Calculated properties

Within ωB97X-D3(BJ), the post-abstraction complex for RuF5 + GeH3 → RuF4 + GeH3F (gas phase) (quintet) is found to have a r_Ru–F (bond cleaved in the reaction) of 2.28 Å, a Mayer bond order (MBO) of the Ru–F bond cleaved during the reaction of 0.22, a r_Ge–F (bond formed during the reaction) of 1.81 Å and a Mayer bond order (MBO) of the Ge–F bond created during the reaction of 0.68.
the reactant complex of the gas-phase protolysis RuClF4 + HCl → RuCl2F3 + HF (quartet) was studied in ωB97X-D3(BJ), where its r_Ru–F (bond cleaved in the reaction) equals 1.85 Å, its Mayer bond order (MBO) of the Ru–F bond cleaved during the reaction equals 0.82, its r_H–Cl (bond cleaved in the reaction) equals 1.29 Å, its Mayer bond order (MBO) of the H–Cl bond cleaved during the reaction equals 0.94, its r_Ru–Cl (bond formed during the reaction) equals 2.61 Å and its Mayer bond order (MBO) of the Ru–Cl bond created during the reaction equals 0.41.